Q: What does transition-state theory on r²SCAN+rVV10 give for MoOF4 adsorbed on a full inhibitor layer of acetylacetone (enol) (bound by Hacac + OH* → C5H7O2* + H2O; 3.6 per nm²), less one molecule per cell, on amorphous Al2O3 with 7.2 OH per nm² (1.11 nm² cell, gas at 10 Pa) (remark: not checked against measurements; one patch of a glass that a learned potential made; the slab has a lower form; with estimated vibrations)?
A: The log10 of the equilibrium fractional coverage by the intact molecule, ignoring reactions (400 °C) is -4.8.

Task: estimate the transition-state theory on ωB97M-V//r²SCAN+rVV10 result for (cyclopentadienyl)tris(dimethylamido)hafnium adsorbed on a full inhibitor layer of butylphosphonic acid (bound by BuPO3H2 + OH* → PC4H10O3* + H2O; 3.3 per nm²), less one molecule per cell, on OH-terminated amorphous HfO2 (6.7 OH nm⁻²) (1.19 nm² cell, gas at 10 Pa) (remark: not checked against measurements; one patch of a glass that a learned potential made; with estimated vibrations).
Answer: log10 of the equilibrium fractional coverage by the intact molecule, ignoring reactions (250 °C) -3.3

Q: What does transition-state theory on optB88-vdW//r²SCAN+rVV10 give for (benzene)(1,3-cyclohexadiene)ruthenium adsorbed on a full inhibitor layer of acetylacetone (enol) (bound by Hacac → C5H7O2* + ½ H2; 3.4 per nm²) on bare (100) face of TiN (1.78 nm² cell, gas at 10 Pa) (remark: not checked against measurements; its electronic state is in doubt; with estimated vibrations)?
A: The log10 of the equilibrium fractional coverage by the intact molecule, ignoring reactions (250 °C) is -7.6.

Task: estimate the transition-state theory on HSE06-D3(BJ)//r²SCAN+rVV10 result for aniline adsorbed on β-Si3N4(0001) with 6.0 OH/nm² and 6.0 NH/nm² (1.50 nm² cell, gas at 10 Pa) (remark: not checked against measurements; the slab has a lower form).
Answer: log10 of the equilibrium fractional coverage by the intact molecule, ignoring reactions (250 °C) -5.8

Q: What does transition-state theory on ωB97M-V//r²SCAN+rVV10 give for Mo(C6H6)2 adsorbed on a full inhibitor layer of (dimethylamino)trimethylsilane (bound by SiMe3(NMe2) + H* → SiC3H9* + C2H7N; 2.8 per nm²) on OH-terminated amorphous SiO2 (4.1 OH nm⁻²) (1.45 nm² cell, gas at 10 Pa) (remark: not checked against measurements; a structure isn't fully relaxed; one patch of a glass that a learned potential made; the slab has a lower form; with estimated vibrations)?
A: The log10 of the equilibrium fractional coverage by the intact molecule, ignoring reactions (250 °C) is -6.4.

Q: What does transition-state theory on rev-vdW-DF2//r²SCAN+rVV10 give for bis(ethylcyclopentadienyl)ruthenium adsorbed on a full inhibitor layer of diethyl disulfide (bound by Et2S2 → 2 C2H5S*; 2.5 per nm²), less one molecule per cell, on Ru(0001) (clean surface) (1.57 nm² cell, gas at 10 Pa) (remark: not checked against measurements; with estimated vibrations)?
A: The log10 of the equilibrium fractional coverage by the intact molecule, ignoring reactions (250 °C) is -5.9.

Task: estimate the transition-state theory on HSE06-D3(BJ)//r²SCAN+rVV10 result for MoO2Cl2 adsorbed on a full inhibitor layer of ethanol (bound by EtOH + OH* → C2H5O* + H2O; 4.5 per nm²), less one molecule per cell, on hydroxylated m-ZrO2(-111) surface (4.5 bridging OH/nm²) (1.33 nm² cell, gas at 10 Pa) (remark: not checked against measurements; with estimated vibrations).
Answer: log10 of the equilibrium fractional coverage by the intact molecule, ignoring reactions (400 °C) 0.0

Task: estimate the transition-state theory on rev-vdW-DF2//r²SCAN+rVV10 result for MoOF4 adsorbed on Ru(0001) surface covered by disordered RuO2 with 3.8 OH/nm² (Ru native-oxide model) (1.57 nm² cell, gas at 10 Pa) (remark: not checked against measurements; a structure isn't fully relaxed; its electronic state is in doubt; one patch of a glass that a learned potential made; the reference surface relaxed to a lower form).
Answer: log10 of the equilibrium fractional coverage by the intact molecule, ignoring reactions (250 °C) 0.0

Q: What does transition-state theory on optB88-vdW//r²SCAN+rVV10 give for Mo(CO)6 adsorbed on a full inhibitor layer of trimethylamine (bound by NMe3 → C3H8N* + ½ H2; 3.4 per nm²), less one molecule per cell, on bare W(110) (1.48 nm² cell, gas at 10 Pa) (remark: not checked against measurements; with estimated vibrations)?
A: The log10 of the equilibrium fractional coverage by the intact molecule, ignoring reactions (250 °C) is -8.4.

Q: What does transition-state theory on rev-vdW-DF2//r²SCAN+rVV10 give for (cyclopentadienyl)tris(dimethylamido)hafnium adsorbed on a full inhibitor layer of pyridine (bound by pyridine → C5H4N* + ½ H2; 4.7 per nm²) on Cu(111) (clean surface) (1.48 nm² cell, gas at 10 Pa) (remark: not checked against measurements; with estimated vibrations)?
A: The log10 of the equilibrium fractional coverage by the intact molecule, ignoring reactions (250 °C) is -10.8.

Q: What does transition-state theory on r²SCAN+rVV10 give for MoO2Cl2 adsorbed on a full inhibitor layer of methanesulfonic acid (bound by MeSO3H → CH3SO3* + ½ H2; 5.9 per nm²), less one molecule per cell, on Mo(110) (clean surface) (1.54 nm² cell, gas at 10 Pa) (remark: not checked against measurements; the reference layer relaxed to a lower form; with estimated vibrations)?
A: The log10 of the equilibrium fractional coverage by the intact molecule, ignoring reactions (400 °C) is -4.8.